Simulation summary

| compound | case | method | remark | ¹⁷O C_Q [MHz] | asymmetry parameter η of the electric field gradient tensor |
|---|---|---|---|---|---|
| underdense amorphous InGaZnO4 of density 5.24 g/cm³ | O atom (neighbours Zn at 1.92 Å (which has 3 O), In at 2.14 Å (5 O), Zn at 2.25 Å (4 O), In at 2.37 Å (3 O); 2.11 Å from the defect) at an O vacancy holding one H (charge -1; as H on metal; the missing O was bonded to 1 In, 1 Ga and 1 Zn; nearest metals Zn at 1.6 Å, Ga at 2.1 Å, In at 2.7 Å, In at 3.6 Å and In at 3.7 Å) | HSE06 on r²SCAN geometries | such values missed their lab check; a learned potential made the glass; metals trap two of the electrons, and in HSE06 such forms are almost never as stable as charge +1; includes a lasting rearrangement of the glass | -3.13 | 0.89 |